| Compound | Symmetry | System | Functional | Remark | Result |
|---|---|---|---|---|---|
| Au2 Nb3 | I4/mmm | iron on the gold site, 1/10 substitution | DFT (PBEsol) | - | substitutional energy 1.03 eV |
| Al3 As8 Ga4 In1 | Pm | mercury on the aluminum site (site 1 of 3), 1/6 substitution | r2SCAN meta-GGA | - | unit cell dimension a 6.988 angstrom; cell length b 4.064 angstrom; c lattice constant 13.59 angstrom; doped-site bond distance d_avg, averaged over the 4 nearest neighbours 2.594 angstrom; volumetric strain based on volume per atom 1.182 % |
| Sc2NiAl8 | P4/mmm | Zr substituting for Sc, 1 in 8 | rev-vdW-DF2 | doubtful: it includes the strain energy of another functional's geometry | substitutional energy -0.04 eV |
| O4 Sb1 Tl1 | Cmmm | - | HSE06 hybrid DFT | - | calculated band gap 1.16 eV |
| Al3 In1 Zr12 | P4/mmm | neutral missing zirconium atom (site 3 of 5), 32-atom host supercell | DFT (PBEsol) | - | electronic DOS in a window of about ±0.4 eV centered on the Fermi energy 0.904 states/eV per atom |
| La10 Sb3 Sn3 | P-62m | neutral missing lanthanum atom (next to 10 La, 3 Sb and 2 Sn), 32-atom supercell, referenced to the pure elements | WC | doubtful: it includes the strain energy of another functional's geometry | ΔE_f 2.49 eV |
| Ni5AsSe2 | Fmmm | - | PBEsol+DMFT | - | largest screened d-shell local moment in the paramagnetic phase 0.112 Bohr magnetons; highest instantaneous on-site magnetic moment of the d electrons 1.020 Bohr magnetons; quasiparticle mass renormalization 1.421 |
| Al3 Fe1 Si2 | I4cm | neutral missing iron atom, 24-atom supercell, referenced to the pure elements | AM05 | doubtful: it includes the strain energy of another functional's geometry | ΔE_f 3.12 eV |
| As3 Ga3 In1 Sb1 | Pm | neutral missing arsenic atom (next to 3 Ga and 1 In), 32-atom supercell, referenced to the pure elements | PET-OMAD-S (machine-learned potential) | - | ΔE_f 2.55 eV |
| Mo1 Pd5 | Cmmm | - | DFT-LDA | - | electronic DOS in a window of about ±0.4 eV centered on the Fermi energy 0.967 states/eV per atom |
| Al1 Mg2 Zn2 | - | thin (100)-oriented layer, ~13 Å thick, indexed on the ordered crystal's axes | DFT (PBEsol) | - | calculated band gap 0.00 eV |
| Cd1 Se1 Te1 Zn1 | Cc | (010) surface plane, 12.9 Å thick film | HISS | - | calculated band gap 2.57 eV |
| Ni2GeO4 | Fd-3m | - | GW (G0W0 from HSE06) | - | calculated width of the largest electronic gap close to E_F 4.478 eV; calculated electronic gap between occupied and empty levels 4.478 eV |
| Al4 As1 P1 Sb2 | P3m1 | titanium on the aluminum site (next to 1 As and 3 Sb), 1/36 substitution | r2SCAN meta-GGA | doubtful: the run may have ended in a false, metastable or unconverged electronic or spin state | substitutional energy 1.02 eV |
| TiNi2Cu | P4/mmm | - | optB86b-vdW | - | electronic DOS in a window of about ±0.4 eV centered on the Fermi energy 0.561 states/eV per atom |
| TiPd6Bi | P4/mmm | - | r2SCAN meta-GGA | - | unit cell dimension a 3.994 angstrom; c lattice constant 8.025 angstrom |